First-principles data

compound; case; method; remark; result
pristine Al(111); "surface Al atom (bonded to 9 Al; level with the surface's top heavy atom; one of 16 alike)"; r2SCAN on r2SCAN+rVV10 geometries; -; "initial-state Bader charge of Al (no core hole) 0.01 e; Bader charge on core-ionised Al, counting the hole's positive charge -1.36 e"
amorphous HfO2 between TiN(001) electrodes with 5.2 more O per nm²; "added Al atom (bonded to 5 O at 1.76 to 1.92 Å; 3.1 Å into the amorphous HfO2 from the electrode's outer plane) at Al on Hf's site (3.1 Å into the amorphous HfO2 from the electrode's outer plane) in a stack"; DFT (r2SCAN); "one small model of the interface; the stack has a lower, rebuilt form; includes a wider rearrangement of the stack"; "ground-state atoms-in-molecules (AIM) charge on Al 2.60 e; screening charge (electrons gained) on the core-hole atom in bands within roughly 1 eV of E_F 0.00"